DFT results

HSE06 gives fluorine in an interstitial position in zincblende AlP (F-43m) (charge -1) (remark: rough, as an atom is too loosely held to be harmonic) a radial force constant k_r between F and each of its 2 nearest Al neighbours of 0.0 eV/Å², a F–Al bond-stretching force constant k (3rd–4th closest Al atoms) of -1.5 eV/Å², a k_stretch(F–P) for the nearest P of 3.4 eV/Å², a F–P stretching force constant for the 2nd to 5th nearest P atoms of 2.5 eV/Å² and a spring constant along the line from fluorine to the 6th closest phosphorus atom of 1.7 eV/Å².